mono-H-terminated Si(111), one H per top-layer Si, etch step (*Si)SiCl3 + HF(g) → *SiH + SiCl3F(g) (HF breaking the last Si-Si back bond), surface area of 1.15 nm² per cell by HSE06-D3(BJ)//r2SCAN+rVV10 (remark: not checked against measurements) → reactant adsorption energy before reaction (negative means binding) -0.18 eV, ΔEr from isolated reactants to desorbed products -0.62 eV, reaction energy from the separated reactants to the adsorbed products, before desorption -0.85 eV, reaction energy of the product desorption step 0.23 eV
hydroxylated α-cristobalite SiO2(101) (4.9 OH/nm², single silanols), etch step (*O)Si(OH)3 + H2O(g) → *OH + Si(OH)4(g) (H2O breaking the last Si-O back bond, with a neighbouring group of the surface as the proton's relay; once the site has reacted with 2 H2O), simulation cell of 1.63 nm² by rev-vdW-DF2//r2SCAN+rVV10 (remark: not checked against measurements) → E_ads of the reactant (negative if bound) -0.71 eV, relative energy of the separated products (separated reactants = 0) 0.71 eV, rxn energy (sep. reactants → sep. products, best site found) 0.61 eV, reaction energy from separated reactants to adsorbed products -0.43 eV, energy required to desorb the volatile reaction product 1.15 eV